Simulation summary

| Formula | Method | Remark | ε<sub>s</sub> |
|---|---|---|---|
| amorphous Sb19Si12Se41Te28 | r2SCAN meta-GGA | a learned potential made the glass | 19.4 |